crystal	system	theory	remark	result
Pt(MeCp)Me3 adsorbed on bare Cu2O(111)	associative (non-dissociative) adsorption at 0.81 nm⁻²	RPBE-D3//r2SCAN+rVV10	not checked against measurements; partly dissociated, with a bond stretched by over 18%	adsorption energy (negative if bound) -2.06 eV
MoH2(EtCp)2 adsorbed on Mo(110) precovered with 9.1 NH per nm²	in-plane cell area 1.75 nm²	optB88-vdW//rev-vdW-DF2	the same calculation in rev-vdW-DF2 missed its lab check on clean surfaces; the layer rearranges into a higher form than its reference, and a lower one may exist; an adsorbate's ring lies on the surface, and has nearly left its metal; the layer has a lower arrangement that the search missed	adsorption energy E$_{ads}$ (negative = bound) -2.29 eV
Si$_{2}$H$_{6}$ adsorbed on the I-precovered Si-terminated C54-TiSi$_{2}$(111) surface (5.9 I/nm²)	in-plane cell area 1.36 nm²	r2SCAN+rVV10//rev-vdW-DF2	the same calculation in rev-vdW-DF2 missed its lab check on clean surfaces; the layer has a lower arrangement that the search missed	adsorption energy E$_{ads}$ (negative = bound) -0.33 eV
PH$_{3}$/ZrN(100), clean surface	associative (non-dissociative) adsorption at 0.73 nm⁻²	RPBE	the same calculation in r2SCAN+rVV10 missed its lab check; the program warned about an electronic state	adsorption energy (negative if bound) -0.26 eV
Cu(100) with adsorbed SiH$_{2}$I$_{2}$ and no other surface species or termination layer	associative (non-dissociative) adsorption at 0.99 nm⁻²	rev-vdW-DF2	the same calculation in r2SCAN+rVV10 missed its lab check; at best metastable, as a reacted form is lower in r2SCAN+rVV10	adsorption energy (negative if bound) -1.08 eV
CH$_{3}$CH$_{2}$OH adsorbed on Ru(0001) precovered with 3.1 Me-amd per nm²	1.59 nm² cell, Me-amd: N,N'-dimethylacetamidinate	optB88-vdW//rev-vdW-DF2	the same calculation in rev-vdW-DF2 missed its lab check on clean surfaces	adsorption energy E$_{ads}$ (negative = bound) -0.53 eV
TaCl$_{5}$ on Si(111) whose top Si atoms each carry one Cl	associative (non-dissociative) adsorption at 0.87 nm⁻²	r2SCAN+rVV10	not checked against measurements	adsorption energy (negative if bound) -0.36 eV
MoCl$_{5}$ adsorbed on an amorphous HfO$_{2}$ surface carrying 6.7 F per nm²	associative (non-dissociative) adsorption at 0.84 nm⁻²	HSE06-D3//r2SCAN+rVV10	not checked against measurements; partly dissociated, with a bond stretched by over 18%; one small patch, and a learned potential made the glass; the surface is metastable, as it has a lower form; a bond of the surface opens	adsorption energy (negative if bound) -2.01 eV
CHCCCH adsorbed on Ir(100)	-	r2SCAN+rVV10//rev-vdW-DF2	the same calculation in rev-vdW-DF2 missed its lab check	adsorption energy E$_{ads}$ (negative = bound) -5.70 eV; ΔE$_{f}$ [CH$_{4}$(g)/H$_{2}$(g) reference] 4.03 eV
Hf(NEtMe)4 adsorbed on bare hexagonal La2O3(0001)	associative (non-dissociative) adsorption at 0.83 nm⁻²	RPBE-D3//r2SCAN+rVV10	not checked against measurements	adsorption energy (negative if bound) -2.11 eV
MoF$_{6}$ on GaN(0001) with 75% of top Ga sites capped by NH$_{2}$ and 25% by NH$_{3}$	associative (non-dissociative) adsorption at 0.95 nm⁻²	HSE06-D3//r2SCAN+rVV10	not checked against measurements; the program warned about an electronic state; the gap nearly closes, so it's sensitive to the cell and method; the slab has an unscreened polarization field	adsorption energy (negative if bound) -0.28 eV
RuCp2 adsorbed on β-Si3N4(0001) with 6.0 Si-H and 6.0 NH per nm²	associative (non-dissociative) adsorption at 0.67 nm⁻²	RPBE-D3//r2SCAN+rVV10	not checked against measurements	adsorption energy (negative if bound) -0.63 eV
N$_{2}$ on the (111) surface of rhodium precovered with 9.9 CO species per nm²	in-plane cell area 1.01 nm²	r2SCAN+rVV10//rev-vdW-DF2	the same calculation in rev-vdW-DF2 missed its lab check on clean surfaces; the slab's lower magnetic state isn't used	adsorption energy E$_{ads}$ (negative = bound) -0.58 eV; ΔE$_{ads}$ relative to the clean surface (positive = weaker adsorption) 0.18 eV
RhF6 adsorbed on Si-terminated MnP-type RhSi(011) (axes b < a < c) precovered with 3.8 N(CH3)2 per nm²	1.58 nm² cell	r2SCAN+rVV10//rev-vdW-DF2	the same calculation in rev-vdW-DF2 missed its lab check on clean surfaces; the layer rearranges into a higher form than its reference, and a lower one may exist	adsorption energy E$_{ads}$ (negative = bound) -7.48 eV
TaF5 adsorbed on Al-terminated Al3Ta(110) precovered with 17.2 H per nm²	1.4 nm² cell	rev-vdW-DF2	this method missed its lab check on clean surfaces; the surface itself rearranges; the search may have missed a lower arrangement of the layer; may include a further rebuilding of the surface	adsorption energy E$_{ads}$ (negative = bound) -1.33 eV
MoO$_{2}$Cl$_{2}$/GaP(110), clean surface	associative (non-dissociative) adsorption at 0.80 nm⁻²	HSE06-D3//r2SCAN+rVV10	the same calculation in r2SCAN+rVV10 missed its lab check	adsorption energy (negative if bound) -1.82 eV
SiH2(NEt2)2 adsorbed on hydroxylated bixbyite In2O3(111), with 3.4 bridging OH per nm²	associative (non-dissociative) adsorption at 0.56 nm⁻²	rev-vdW-DF2//r2SCAN+rVV10	not checked against measurements; at best metastable, as a reacted form is lower in r2SCAN+rVV10; a bond of the surface opens	adsorption energy (negative if bound) -1.20 eV
Ti(OiPr)4 adsorbed on fluorinated bixbyite Y2O3(111), with 3.1 bridging F per nm²	coverage 0.52 per nm², intact	rev-vdW-DF2//r2SCAN+rVV10	not checked against measurements	adsorption energy (negative if bound) -2.73 eV
NH$_{3}$ adsorbed on Ru/Si-terminated CsCl-type RuSi(110) precovered with 10.3 Si per nm²	in-plane cell area 0.97 nm²	r2SCAN+rVV10//rev-vdW-DF2	the same calculation in rev-vdW-DF2 missed its lab check on clean surfaces	adsorption energy E$_{ads}$ (negative = bound) -0.82 eV; ΔE$_{ads}$ relative to the clean surface (positive = weaker adsorption) 0.28 eV
Zr(NMe2)4 adsorbed on hydroxylated β-Ga2O3(010), with 5.8 terminal OH and 5.8 bridging OH per nm²	associative (non-dissociative) adsorption at 0.73 nm⁻²	HSE06-D3//r2SCAN+rVV10	not checked against measurements; at best metastable, as a reacted form is lower in r2SCAN+rVV10	adsorption energy (negative if bound) -1.80 eV
SiMe3(NMe2) adsorbed on bare TaC(100)	coverage 0.78 per nm², intact	r2SCAN+rVV10	this method missed its lab check	adsorption energy (negative if bound) -1.32 eV
hexafluoroacetylacetone (enol) adsorbed on a free monolayer of WSe2	associative (non-dissociative) adsorption at 0.66 nm⁻²	HSE06-D3//r2SCAN+rVV10	not checked against measurements	adsorption energy (negative if bound) -0.68 eV
Ru(CO)$_{5}$* on Al-terminated RuAl(100) precovered by CO* at 6.2 nm⁻²	in-plane cell area 1.61 nm²	RPBE//rev-vdW-DF2	the same calculation in rev-vdW-DF2 missed its lab check on clean surfaces	adsorption energy E$_{ads}$ (negative = bound) 0.15 eV; ΔE$_{ads}$ relative to the clean surface (positive = weaker adsorption) 0.55 eV
aniline adsorbed on α-cristobalite SiO2(101) with 4.9 Si-H per nm²	associative (non-dissociative) adsorption at 0.61 nm⁻²	ωB97M-V//r2SCAN+rVV10	not checked against measurements	adsorption energy (negative if bound) -0.51 eV
Ni(CH2CHCH2)2 adsorbed on Ni-terminated δ-Ni2Si(100) (axes b < a < c) precovered with 2.9 N(CH3)2 per nm²	1.05 nm² cell	rev-vdW-DF2	this method missed its lab check on clean surfaces; the layer rearranges into a higher form than its reference, and a lower one may exist; an adsorbed state may be short-lived	adsorption energy E$_{ads}$ (negative = bound) -1.48 eV
AlF on Al-terminated ZrAl$_{3}$(110) with the ZrAl₃-type (D0₂₃) structure	-	rev-vdW-DF2	this method missed its lab check	adsorption energy E$_{ads}$ (negative = bound) -1.65 eV; E$_{f}$ [reference phases: Al(s), HF(g), H$_{2}$(g)] -1.59 eV
O$_{3}$/m-ZrO$_{2}$(-111), hydroxylated (terminal OH: 2.3 nm⁻², bridging OH: 2.3 nm⁻², H$_{2}$O: 2.3 nm⁻²)	associative (non-dissociative) adsorption at 0.75 nm⁻²	RPBE-D3//r2SCAN+rVV10	not checked against measurements	adsorption energy (negative if bound) -0.40 eV
ZrCl$_{4}$/InP(100)-(2×2), P dimers with one H apiece	associative (non-dissociative) adsorption at 0.72 nm⁻²	r2SCAN+rVV10	not checked against measurements	adsorption energy (negative if bound) -1.27 eV
W(NtBu)2(NMe2)2 adsorbed on a free monolayer of WS2	coverage 0.72 per nm², intact	ωB97M-V//r2SCAN+rVV10	not checked against measurements	adsorption energy (negative if bound) -1.03 eV
HI on the Si-terminated tetragonal WSi$_{2}$(112) surface at an initial Cl coverage of 4.8 atoms/nm²	in-plane cell area 1.24 nm²	RPBE//rev-vdW-DF2	the same calculation in rev-vdW-DF2 missed its lab check on clean surfaces	adsorption energy E$_{ads}$ (negative = bound) 0.49 eV
Al(CH3)2Cl adsorbed on Al-terminated γ-TiAl(110) precovered with 6.6 I per nm²	1.37 nm² cell	optB88-vdW//rev-vdW-DF2	the same calculation in rev-vdW-DF2 missed its lab check on clean surfaces; the surface itself rearranges; the layer rearranges into a higher form than its reference, and a lower one may exist; an adsorbed state may be short-lived; may include a further rebuilding of the surface	adsorption energy E$_{ads}$ (negative = bound) -0.99 eV
iPrOH adsorbed on bare In0.5Ga0.5As(110)	associative (non-dissociative) adsorption at 0.69 nm⁻²	ωB97M-V//r2SCAN+rVV10	the same calculation in r2SCAN+rVV10 missed its lab check; the alloy is an ordered stand-in	adsorption energy (negative if bound) -1.17 eV